Calculated properties

1. an adatom of Sb on free-standing monolayer 2H-MoSe2: dielectric-dependent range-separated hybrid r²SCAN most stable charge with Fermi level in mid gap 0.00 e, highest stable charge 1 e, lowest stable charge -1 e